DFT results

PtTe [R-3m] was studied in vdW-DF-cx, where its crystallographic density D_x equals 11.81 g/cm3, its formation energy ΔE_cp relative to the most competing phases equals 2 meV per atom and its electronic density of states at the Fermi level N(E_F) equals 0.50 per eV per atom.
Within r2SCAN+rVV10, Ac2ScAlO6 [Fm-3m] is found to have a crystallographic density D_x of 8.31 g/cm3, a formation energy ΔE_cp relative to the most competing phases of 6 meV per atom and an energy of cohesion of 7.05 eV per atom.
SbOCl [Pnma] was studied in DFT (r2SCAN), where its crystallographic density D_x equals 3.84 g/cm3, its formation energy ΔE_cp relative to the most competing phases equals 28 meV per atom and its energy of cohesion equals 3.49 eV per atom. Measurements on SbOCl (P21/c) find a density of 4.31 g/cm³.
Tl2CoPt3Se6 [P-3m1] was studied in DFT (r2SCAN), where its crystallographic density D_x equals 9.63 g/cm3, its formation energy ΔE_cp relative to the most competing phases equals 20 meV per atom, its energy of cohesion equals 3.89 eV per atom and its electronic density of states at the Fermi level N(E_F) equals 0.31 per eV per atom.